First-principles data

Cs2NiAs2 (Cmcm), temperature: 300, doping: 20 by r2SCAN => complexity factor (n-type, 10²⁰ carriers/cm³, 300 K) 3.5, thermoelectric power factor (PF) anisotropy ratio, best/worst axis, with electron doping optimized for the best axis (T = 300 K) 10.6, Fermi surface complexity factor at 300 K for a hole concentration of 10²⁰ cm⁻³ 1.3, p-type power factor anisotropy at 300 K (best-axis peak over worst-axis value at the same doping) 663.1
RbNaIn2Te4 (I422), temperature: 300, doping: 20 by r2SCAN => complexity factor (n-type, 10²⁰ carriers/cm³, 300 K) 1.0, thermoelectric power factor (PF) anisotropy ratio, best/worst axis, with electron doping optimized for the best axis (T = 300 K) 1.3, Fermi surface complexity factor at 300 K for a hole concentration of 10²⁰ cm⁻³ 2.5, p-type power factor anisotropy at 300 K (best-axis peak over worst-axis value at the same doping) 1.3